{"compound": "SrCaAuP", "space_group": "F4̄3m, No. 216", "method": "WC", "hole mass (harmonic mean over directions) [m_e]": 0.147}
{"compound": "Pb₃SnSTe₃", "space_group": "R3m, No. 160", "system": "-2% uniaxial strain along [0001]", "method": "PET-OMAD-S (machine-learned potential)", "remark": "without LO-TO splitting", "highest zone-center phonon frequency [cm⁻¹]": 181}
{"compound": "TiRu2NiAl2", "space_group": "Cmmm", "method": "HSE", "lowest optical phonon at the zone centre (negative if imaginary) [cm⁻¹]": 174.9}
{"compound": "Ni₂Si", "space_group": "P4/nmm, No. 129", "measured": "Ni2Si (δ, orthorhombic, Pnma): formation enthalpy -0.486 eV/atom", "method": "r²SCAN", "formation energy [eV per atom]": -0.47}
{"compound": "HfGe", "space_group": "Fm3̄m, No. 225", "method": "GGA-PBEsol", "formation energy [eV per atom]": -0.65}
{"compound": "AlSc₂Zr", "space_group": "P4/mmm, No. 123", "method": "GGA-PBEsol", "volume [Å³ per atom]": 20.9}
{"compound": "RuSi2Al6", "space_group": "P-62m", "method": "r²SCAN+SOC", "density of states within about 0.2 eV of the Fermi level [states/eV per atom]": 0.284}
{"compound": "Ruddlesden-Popper Sr2TiO4", "space_group": "I4/mmm", "system": "+0.5% biaxial strain in the (110) plane", "method": "rigid-ion Morse (force field)", "energy relative to the unstrained cell [meV/atom]": 0.555, "mean in-plane stress, positive in tension [GPa]": 1.274}
{"compound": "HfSTe", "space_group": "P6̄m2, No. 187", "method": "GGA-PBEsol", "density of states within about 0.2 eV of the Fermi level [states/eV per atom]": 0.454}
{"compound": "K₂HSI", "space_group": "P2₁/m, No. 11", "method": "r²SCAN", "remark": "without LO-TO splitting", "highest zone-center phonon frequency [cm⁻¹]": 2649}
{"compound": "NiSi₂", "space_group": "Fm3̄m, No. 225", "system": "-1% biaxial strain in the (001) plane", "method": "GFN1-xTB (tight binding)", "remark": "without LO-TO splitting", "highest zone-center phonon frequency [cm⁻¹]": 198}
{"compound": "K₂AlTlI₆", "space_group": "R3, No. 146", "method": "PET-OMat-S (machine-learned potential)", "volume [Å³ per atom]": 44.6}
{"compound": "Ta₃Nb₃CN₂", "space_group": "P3m1, No. 156", "method": "HSE", "density of states within about 0.2 eV of the Fermi level [states/eV per atom]": 0.329}
{"compound": "Ba2La2O2Se2S", "space_group": "C2/m", "method": "SevenNet-0 (machine-learned potential)", "formation energy [eV per atom]": -2.55}
{"compound": "hexagonal VSi₂", "system": "-1.2% uniaxial strain along [11-20]", "method": "r²SCAN", "lowest optical phonon at the zone centre (negative if imaginary) [cm⁻¹]": 158.3}
{"compound": "Au₇Sn", "space_group": "Fm3̄m, No. 225", "method": "r²SCAN", "electron-phonon coupling constant λ": 0.449, "electrons' mean free path at 300 K [nm]": 9.109}